Computed values

4H-SiC, Mo substitutional on Si (MoSi), energetically preferred configuration in each charge state by DD-r²SCAN (remark: not checked against measurements) → lowest principal value of the elastic dipole tensor for q = +2, E$_F$ = E$_{VBM}$ (positive = expansive) 0.6 eV, intermediate principal value of the elastic dipole tensor (positive = expansive) for charge state +2, Fermi level at the VBM 11.1 eV, highest principal component of the elastic dipole tensor, P$_{max}$ (charge state +2, Fermi level at the valence band maximum, positive for expansion of the host) 11.1 eV